First-principles data

1. Pt₂SSe₂Te [P3m1, no. 156], neutral S on the Se site (site 2 of 2), 24-atom supercell, referenced to the pure elements: r2SCAN (remark: doubtful: it includes the strain energy of another functional's geometry) defect formation enthalpy ΔHf -0.01 eV
2. ScGe₂SbTe₅ [P3m1, no. 156], neutral Te-site vacancy (next to 6 Ge), 36-atom supercell, referenced to the pure elements: rev-vdW-DF2 defect formation enthalpy ΔHf 2.44 eV
3. AlIn₃As₃Sb [R3m, no. 160], neutral Sb on the As site (site 3 of 3), 32-atom supercell, referenced to the pure elements: MACE-MPA-0 (machine-learned potential) defect formation enthalpy ΔHf 0.24 eV
4. AlGaO₃ [R3̄, no. 148], neutral Ga-site vacancy, 40-atom supercell, referenced to the pure elements: r2SCAN defect formation enthalpy ΔHf 9.60 eV
5. TiNbN2 [P-6m2], neutral N vacancy, 36-atom cell, from the pure elements: MACE-MPA-0 (machine-learned potential) defect formation enthalpy ΔHf 2.19 eV
6. Y₂Se₃, neutral Y-site vacancy in a sheet, 35-site supercell, μ_Y at the Y-rich limit: MACE-MPA-0 (machine-learned potential) defect formation enthalpy ΔHf 4.88 eV
7. GeSi₂O₆ [C2, no. 5], neutral O-site vacancy (site 3 of 3), 36-atom supercell, referenced to the pure elements: PBE (remark: doubtful: it includes the strain energy of another functional's geometry) defect formation enthalpy ΔHf 5.20 eV
8. ordered Ge₀.₂₅Si₀.₇₅ [P3m1, no. 156], neutral Ge-site vacancy, Si-rich chemical potentials, 36 atoms per supercell, biaxial ε∥ = -1.5% in (0001): AM05 (remark: doubtful: it includes the strain energy of another functional's geometry) defect formation enthalpy ΔHf 3.22 eV
9. SnGe₄SeTe₄ [Cm, no. 8], neutral Sn on the Ge site (site 2 of 4), 30-atom supercell, referenced to the pure elements: rVV10 defect formation enthalpy ΔHf -0.29 eV
10. MoWSTe₃ [P3m1, no. 156], neutral native W interstitial, 24-atom supercell, referenced to the pure elements: rev-vdW-DF2 defect formation enthalpy ΔHf 4.30 eV
11. CuSrO₂ [Cmcm, no. 63], neutral interstitial Li atom, 32-atom supercell, referenced to the pure elements: PBEsol defect formation enthalpy ΔHf -0.92 eV
12. wurtzite InN [P63mc], neutral In vacancy, 36-atom cell, N-rich: MACE-MPA-0 (machine-learned potential) defect formation enthalpy ΔHf 4.47 eV
13. ordered W₀.₅Mo₀.₅Ru₃ [Amm2, no. 38], neutral Ru-site vacancy (site 1 of 4), in-plane strain: -4.5% biaxial, plane: (112̄0), cell size: 32 atoms, μi = μi(pure element): PBE defect formation enthalpy ΔHf 1.57 eV
14. 2H-WS₂, neutral W-site vacancy, 24-site supercell, μ_S at the S-rich limit: r2SCAN+D3(BJ) defect formation enthalpy ΔHf 3.67 eV
15. SnGeSiN₄ [Pm, no. 6], neutral Sn on the Ge site (site 1 of 2), 28-atom supercell, referenced to the pure elements: SevenNet-0 (machine-learned potential) defect formation enthalpy ΔHf 1.39 eV
16. Al₂CdSc₄Mg [R3̄m, no. 166], neutral Sc on the Cd site, 32-atom supercell, referenced to the pure elements: PET-MAD-S 1.6 (machine-learned potential) defect formation enthalpy ΔHf 0.98 eV
17. Ge4Si [P-1], neutral Si-on-Ge antisite (site 4 of 4), 30-atom cell, Ge-rich: BLYP defect formation enthalpy ΔHf -0.02 eV
18. Hf₂CSn MAX phase [P6₃/mmc, no. 194], neutral C-site vacancy, 32-atom supercell, referenced to the pure elements: PBE (remark: doubtful: it includes the strain energy of another functional's geometry) defect formation enthalpy ΔHf 3.49 eV
19. Ru2Al3 [I4/mmm], neutral Al vacancy (next to 6 Al and 8 Ru), 45-atom cell, Ru-rich: LAK (remark: doubtful: it includes the strain energy of another functional's geometry) defect formation enthalpy ΔHf 3.02 eV
20. ordered AlP₀.₅As₀.₅ [R3m, no. 160], neutral Al-site vacancy (next to 3 As and 1 P), 52-atom supercell, referenced to the pure elements: PET-OMat-S (machine-learned potential) defect formation enthalpy ΔHf 4.09 eV
21. Ti2NbCN2 [Amm2], neutral Nb vacancy (next to 2 C and 4 N), 24-atom cell, from the pure elements: PBE (remark: doubtful: it includes the strain energy of another functional's geometry) defect formation enthalpy ΔHf 3.41 eV
22. Hf4ZrC5 [C2/m], neutral Hf interstitial, 30-atom cell, from the pure elements: PET-OMat-S (machine-learned potential) defect formation enthalpy ΔHf 9.99 eV
23. Zn₅S₃SeTe [Cm, no. 8], neutral Se on the S site (site 3 of 3), 30-atom supercell, referenced to the pure elements: SevenNet-l3i5 (machine-learned potential) defect formation enthalpy ΔHf 0.11 eV
24. ordered AlP₀.₈As₀.₂ [R3m, no. 160], neutral P on the Al site (site 2 of 5), 70-atom supercell, referenced to the pure elements: PBE defect formation enthalpy ΔHf 2.70 eV